First-principles data

Crystal, Space group, System, Method, Remark, Substitution energy [eV]
InGa3Se4, P3m1, "Zn substituting for Ga (site 3 of 3), 1 in 12", PBE+D3, doubtful: it includes the strain energy of another functional's geometry, 0.6
ordered InP0.25As0.5Sb0.25, "P3m1, no. 156", "Sn replacing P, 1 out of 4", PET-MAD-S 1.6 (machine-learned potential), -, 1.2
Ta, Im-3m, "Ti substituting for Ta, 1 in 32", PBE, -, 0.2
ordered In0.5Ga0.5Te, "R-3m, no. 166", "Cd replacing In, 1 out of 13", r2SCAN, -, -0.1
perovskite-type LaRh3B, -, "C replacing B, 1 out of 8", r2SCAN, -, 1.2
Cd6SSe5, "Cm, no. 8", "Te replacing Se (site 4 of 5), 1 out of 15", PBE+D4, doubtful: it includes the strain energy of another functional's geometry, 0.5
Mg3CdS4, R3m, "Cu substituting for Cd, under -1.5% of biaxial strain in the (111) plane, 1 in 4", PBEsol+D3, doubtful: it includes the strain energy of another functional's geometry, 2.0
YScAl4N6 (yttrium scandium aluminum nitride), "Cm, no. 8", "O replacing N (site 2 of 4), 1 out of 18", MACE-MPA-0 (machine-learned potential), -, -2.3
ordered Ge0.25Si0.75O2, "Immm, no. 71", "Sb replacing Ge, 1 out of 4", LDA, -, 5.3
ordered Ti0.5Zr0.5N, "R-3m, no. 166", "F replacing N, 1 out of 14", SevenNet-l3i5 (machine-learned potential), -, -0.4
ordered Ge1.5Si1.5N4, "R3, no. 146", "In replacing Ge, 1 out of 6", LDA, doubtful: it includes the strain energy of another functional's geometry, 2.5
WMoSe2Te2, P-6m2, "V substituting for W, 1 in 4", PET-OMAD-S (machine-learned potential), doubtful: it includes the strain energy of another functional's geometry, -0.8
tungsten diselenide (WSe2), -, "Mo replacing W in a sheet, 1 out of 12", PBEsol, -, -0.4
ordered Si0.5Ge0.5, "P-1, no. 2", "B replacing Si (next to 1 Ge and 3 Si), 1 out of 16", PBEsol, -, 0.7
PtNiSi2 (platinum nickel silicide), "Pmn21, no. 31", "Zn replacing Ni, 1 out of 8", vdW-DF2, doubtful: it includes the strain energy of another functional's geometry, 1.5
In2GaN3 (indium gallium nitride), "P3m1, no. 156", "Sn replacing In (site 4 of 4), 1 out of 12", LDA, doubtful: it includes the strain energy of another functional's geometry, 0.2
ordered Ta0.75Nb0.25N, "Pmm2, no. 25", "Mo replacing Ta (site 2 of 3), 1 out of 12", PBE, -, 1.5
3C-silver, -, "substitutional Pd atom, 1 out of 27", PBE+rVV10L, doubtful: it includes the strain energy of another functional's geometry, -0.1
ScZnAlO4 (scandium zinc aluminum oxide), "R3m, no. 160", "Si replacing Al, 1 out of 4", MACE-MPA-0 (machine-learned potential), -, 1.8
In2AlAsSb2, Cm, "Ge substituting for Al, 1 in 5", LDA, -, 1.2
rutile osmium dioxide, -, "vanadium replacing Os, 1 out of 8", PET-MAD-S 1.6 (machine-learned potential), -, -4.1
MoGeSi, I4mm, "W substituting for Mo, 1 in 9", TPSS, doubtful: it includes the strain energy of another functional's geometry, 0.6
tetragonal tungsten disilicide, -, "Ta replacing W, 1-in-9 doping, with -3.6% equibiaxial strain parallel to (001)", WC, doubtful: it includes the strain energy of another functional's geometry, -0.1
ordered W0.5Mo0.5Se1.5Te0.5, "P3m1, no. 156", "Sb replacing Te, 1 out of 4", PET-OMat-S+D3(BJ) (machine-learned potential), -, 0.7